Computed values

Mg₂Ge₃ZnO₆ (space group Pm), same cell size and shape as Mg₂Sn₃ZnO₆ / DFT-LDA / calculated band gap: 1.10 eV
GeSc₂Te₄ (space group I4̄) / M06-2X / calculated band gap: 2.58 eV
ScInS₂ (space group P6₃/mmc), (101̄0) plane strained biaxially by +1% / r²SCAN / calculated band gap: 0.73 eV
Rb₂VF₄ (space group I4/mmm), magnetic ordering: UUD / GGA-PBEsol / calculated band gap: 0.77 eV
C₃I₆ (space group P1̄), same cell size and shape as C₃Br₆ / sX-LDA / calculated band gap: 0.58 eV
Cd₃Hg₂SeTe₄ (space group R3m) / HSE / calculated band gap: 0.64 eV
LuNiSi (space group I4₁md), same cell size and shape as CeNiSi / LDA+U / calculated band gap: 0.00 eV
VReTe₄ (space group Cm), pressure: 4 GPa / HSE06+D3(BJ) / calculated band gap: 0.00 eV